First-principles data

Within HSE, C10H11N3O3 (Cc) is found to have a theoretical band gap of 3.22 eV.
Within r2SCAN+rVV10, C16H16CuN4O8 (P-1) is found to have a mean atoms-in-molecules (AIM) charge on N of -1.32 e, a mean atoms-in-molecules (AIM) charge on H of 0.34 e, a mean atoms-in-molecules (AIM) charge on Cu of 1.26 e, a mean atoms-in-molecules (AIM) charge on C of 0.54 e and a mean atoms-in-molecules (AIM) charge on O of -1.25 e.